Calculated properties

At the BEEF-vdW level, tetragonal In$_2$CuAsSe$_2$ (I$\bar{4}$m2, #119) (+3% biaxial strain parallel to (001)) shows a wavenumber of the lowest-lying optical phonon at the Brillouin zone centre (negative if imaginary) of 43.69 1/cm.
At the r2SCAN level, monoclinic BiYNa$_2$Te$_3$Se (Pm, #6) (-1% biaxial strain parallel to (010)) shows a wavenumber of the lowest-lying optical phonon at the Brillouin zone centre (negative if imaginary) of 45.39 1/cm, a mean electronic dielectric constant ε$_∞$ of 8.283 and a polarization-averaged long-wavelength refractive index of 2.878.
According to optB86b-vdW, tetragonal hafnium telluride HfTe (I4$_1$md, #109) has a wavenumber of the lowest-lying optical phonon at the Brillouin zone centre (negative if imaginary) of 92.60 1/cm.
According to MACE-MPA-0+D3(BJ) (machine-learned potential), orthorhombic Ca$_3$GeO (Imma, #74) (under biaxial strain of +2.25% in the (001) plane, other dimensions fixed) has a wavenumber of the lowest-lying optical phonon at the Brillouin zone centre (negative if imaginary) of -47.14 1/cm.
According to PBEsol, tetragonal beryllium zinc sulfide BeZnS$_2$ (P$\bar{4}$m2, #115) (+3% biaxial strain parallel to (001)) has a wavenumber of the lowest-lying optical phonon at the Brillouin zone centre (negative if imaginary) of 147.2 1/cm.
According to PBEsol, tetragonal Cu$_4$Ca$_4$SbAs$_3$ (I4mm, #107) (under an applied pressure of 20 GPa) has a wavenumber of the lowest-lying optical phonon at the Brillouin zone centre (negative if imaginary) of 81.47 1/cm.
According to MACE-MPA-0 (machine-learned potential), rhombohedral niobium vanadium carbide NbV$_2$C$_2$ (R$\bar{3}$m, #166) has a wavenumber of the lowest-lying optical phonon at the Brillouin zone centre (negative if imaginary) of 166.6 1/cm.
According to PBEsol, cubic ordered Hf$_{0.5}$Ti$_{0.5}$Fe$_2$ (F$\bar{4}$3m, #216) (remark: doubtful) has a wavenumber of the lowest-lying optical phonon at the Brillouin zone centre (negative if imaginary) of 155.5 1/cm.
According to r2SCAN, L12 CrPt3 (Pm-3m) (-0.75% biaxial strain in the (001) plane) has a wavenumber of the lowest-lying optical phonon at the Brillouin zone centre (negative if imaginary) of 118.0 1/cm.
At the SevenNet-l3i5 (machine-learned potential) level, rhombohedral Ga$_4$BP$_4$Sb (R3m, #160) (under an applied pressure of 3 GPa) shows a wavenumber of the lowest-lying optical phonon at the Brillouin zone centre (negative if imaginary) of 40.94 1/cm.
At the r2SCAN level, Bi2Si2O7 (C2/m) (at 6 GPa) shows a wavenumber of the lowest-lying optical phonon at the Brillouin zone centre (negative if imaginary) of 62.79 1/cm, a mean electronic dielectric constant ε$_∞$ of 4.042 and a polarization-averaged long-wavelength refractive index of 2.010.
According to PET-OMAD-S (machine-learned potential), tetragonal Al$_4$NPAs$_2$ (P$\bar{4}$m2, #115) has a wavenumber of the lowest-lying optical phonon at the Brillouin zone centre (negative if imaginary) of 82.86 1/cm, an orientation-averaged phonon thermal conductivity at room temperature of 17.17 W m⁻¹ K⁻¹, an in-plane (⊥ c) lattice thermal conductivity at room temperature of 19.35 W m⁻¹ K⁻¹, a κ$_L$ along the c axis at room temperature of 12.82 W m⁻¹ K⁻¹ and a mean κ$_{lat}$ of the monoisotopic crystal at room temperature of 17.18 W m⁻¹ K⁻¹.
At the r2SCAN level, rhombohedral lanthanum platinum sulfide La$_2$PtS (R$\bar{3}$m, #166) shows a wavenumber of the lowest-lying optical phonon at the Brillouin zone centre (negative if imaginary) of 68.04 1/cm.
According to PET-OMat-S (machine-learned potential), YCu3P (P4mm) has a wavenumber of the lowest-lying optical phonon at the Brillouin zone centre (negative if imaginary) of 111.4 1/cm.
According to r2SCAN+rVV10, ZrPt2Se4Te2 (P-3m1) has a wavenumber of the lowest-lying optical phonon at the Brillouin zone centre (negative if imaginary) of 24.29 1/cm.
According to PET-OMat-S (machine-learned potential), hexagonal yttrium hafnium boride YHf$_2$B$_6$ (P6/mmm, #191) has a wavenumber of the lowest-lying optical phonon at the Brillouin zone centre (negative if imaginary) of 159.4 1/cm.
At the PET-OMat-S (machine-learned potential) level, tetragonal intermetallic Hf$_2$Nb$_2$Ga (I4/mmm, #139) shows a wavenumber of the lowest-lying optical phonon at the Brillouin zone centre (negative if imaginary) of 79.75 1/cm.
At the LDA level, half-Heusler MgCuSb (F-43m) (on the lattice of MgRhSb) shows a wavenumber of the lowest-lying optical phonon at the Brillouin zone centre (negative if imaginary) of 165.8 1/cm.
At the PBEsol level, rhombohedral ordered Mg$_{0.6}$Zn$_{0.4}$O (R$\bar{3}$m, #166) (under an applied pressure of 4 GPa) shows a wavenumber of the lowest-lying optical phonon at the Brillouin zone centre (negative if imaginary) of 97.00 1/cm, an orientation-averaged phonon thermal conductivity at room temperature of 11.68 W m⁻¹ K⁻¹, an in-plane (⊥ c) lattice thermal conductivity at room temperature of 13.62 W m⁻¹ K⁻¹, a κ$_L$ along the c axis at room temperature of 7.780 W m⁻¹ K⁻¹ and a mean κ$_{lat}$ of the monoisotopic crystal at room temperature of 12.04 W m⁻¹ K⁻¹.
At the PBEsol level, tetragonal silver cadmium aluminum telluride AgCd$_2$AlTe$_4$ (I$\bar{4}$2m, #121) (under an applied pressure of 1.5 GPa) shows a wavenumber of the lowest-lying optical phonon at the Brillouin zone centre (negative if imaginary) of 28.18 1/cm.
According to HSEsol, tetragonal intermetallic BaCdPt$_2$Al (I$\bar{4}$m2, #119) (cell parameters taken from BaCdPt$_2$In) has a wavenumber of the lowest-lying optical phonon at the Brillouin zone centre (negative if imaginary) of 57.17 1/cm.
According to PBEsol, tetragonal tungsten boride W$_2$B (I4/mcm, #140) (-0.75% biaxial strain parallel to (110)) has a wavenumber of the lowest-lying optical phonon at the Brillouin zone centre (negative if imaginary) of -58.01 1/cm.
According to PBEsol, tetragonal Cu$_2$GeSiAs$_4$ (I$\bar{4}$2m, #121) has a wavenumber of the lowest-lying optical phonon at the Brillouin zone centre (negative if imaginary) of 79.19 1/cm.
At the r2SCAN level, V2PtSi2 (Immm) shows a wavenumber of the lowest-lying optical phonon at the Brillouin zone centre (negative if imaginary) of 101.1 1/cm.